* Al1 Cu1 Te2 (Pm): HSE06+D3 (remark: doubtful) calculated band gap 1.46 eV; vs experiment: Al1 Cu1 Te2 (chalcopyrite, I-42d): band gap = 2.06 eV (300 K)
* MgZn4SSe4 (I-4m2), -2% uniaxial strain along [001]: GGA-PBEsol calculated band gap 1.56 eV